| compound | space group | system | functional | strain normal to the (001) plane [%] |
|---|---|---|---|---|
| KLiCrO4 | I-4 | +1% biaxial strain in the (001) plane | HSE06 | -1.281 |